Computed values

With r2SCAN meta-GGA, we obtain for Zn₂Pd₉Ta [P4/mmm] a mean Bader charge (Ta) of 1.67 e, a mean Bader charge (Pd) of -0.31 e and a mean Bader charge (Zn) of 0.54 e.
With r²SCAN+rVV10, we obtain for Cd₂KRbCl₆ [Cmcm] an electrons per atom (filled shells, Rb 4p) of 6.0, a band centre from the valence band top (filled shells, Rb 4p) of -8.44 eV, an electrons per atom (filled shells, K 3p) of 6.0, a band centre from the valence band top (filled shells, K 3p) of -11.42 eV, an electrons per atom (filled shells, Cd 4d) of 10 and a band centre from the valence band top (filled shells, Cd 4d) of -6.55 eV.